Calculated properties

| formula | space group | theory | result |
|---|---|---|---|
| Zn2BeI6 | C222, orthorhombic | r²SCAN+rVV10 | formation energy -0.66 eV per atom |
| BaNb2Si3O12 | P2_13, cubic | DFT (r2SCAN) | density 3.78 g/cm³; energy above competing phases 45 meV/atom; cohesive energy 6.54 eV/atom |
| VRhSi | Pnma, orthorhombic | DFT (r2SCAN) | largest atomic moment 1.74 μB; magnetisation 0.00 T; size of the spin polarisation at Fermi level 0.0 %; lead of parallel spins over the best other order -95 meV per magnetic atom |
| Y2Ru2I | P6_3/mmc, hexagonal | r²SCAN+rVV10 | formation energy -0.63 eV per atom |